{"compound": "interstitial H in amorphous In-Si-Zn oxide (In:Si:Zn = 3:1:2)", "system": "145-atom sample no. 4, Fermi level at the conduction band minimum, against ½H2", "method": "DFT-HSE06", "remark": "a learned potential made the glass; the activation energy is too high, to judge by measurements on In-Ga-Zn oxides", "combined formation (lowest) and long-range migration energy, E_f + E_b, in the +1 charge state [eV]": 0.24}
{"compound": "interstitial H in a-InGaZnO4 cooled at a rate of 270 K ps⁻¹", "system": "168-atom sample no. 8, Fermi level at the conduction band minimum, against ½H2", "method": "DFT-r2SCAN", "remark": "a learned potential made the glass; the activation energy is too high, to judge by measurements", "combined formation (lowest) and long-range migration energy, E_f + E_b, in the +1 charge state [eV]": -0.02}
{"compound": "interstitial H in amorphous In-Ga-Sn oxide (In:Ga:Sn = 4:1:1)", "system": "155-atom sample no. 1, Fermi level at the conduction band minimum, against ½H2", "method": "DFT-HSE06", "remark": "a learned potential made the glass; the activation energy is too high, to judge by measurements on In-Ga-Zn oxides", "combined formation (lowest) and long-range migration energy, E_f + E_b, in the +1 charge state [eV]": -0.11}
{"compound": "H_i in a-In-Ga-Zn-O (In:Ga:Zn = 5:1:3)", "system": "mean over samples, Fermi level at the conduction band minimum, against ½H2", "method": "HISS", "remark": "a learned potential made the glass; the activation energy is too high, to judge by measurements", "combined formation (lowest) and long-range migration energy, E_f + E_b, in the +1 charge state [eV]": 0.32}
{"compound": "interstitial H in amorphous In-Ga oxide (In:Ga = 1:1)", "system": "180-atom sample no. 5, Fermi level at the conduction band minimum, against ½H2", "method": "DD-PBE0", "remark": "a learned potential made the glass; the activation energy is too high, to judge by measurements", "combined formation (lowest) and long-range migration energy, E_f + E_b, in the +1 charge state [eV]": 0.64}
{"compound": "H_i in a-In-Ga-Zn-O (In:Ga:Zn = 1:1:4)", "system": "156-atom sample no. 1, Fermi level at the conduction band minimum, against ½H2", "method": "DFT-HSE06", "remark": "a learned potential made the glass; the activation energy is too high, to judge by measurements", "combined formation (lowest) and long-range migration energy, E_f + E_b, in the +1 charge state [eV]": 0.23}
{"compound": "H_i in a-In-Ga-Zn-O (In:Ga:Zn = 2:1:3)", "system": "162-atom sample no. 3, Fermi level at the conduction band minimum, against ½H2", "method": "HISS", "remark": "a learned potential made the glass; the activation energy is too high, to judge by measurements", "combined formation (lowest) and long-range migration energy, E_f + E_b, in the +1 charge state [eV]": 0.59}
{"compound": "H_i in a-In-Ga-Zn-O (In:Ga:Zn = 2:2:1)", "system": "168-atom sample no. 7, Fermi level at the conduction band minimum, against ½H2", "method": "DFT-HSE06", "remark": "a learned potential made the glass; the activation energy is too high, to judge by measurements", "combined formation (lowest) and long-range migration energy, E_f + E_b, in the +1 charge state [eV]": 0.12}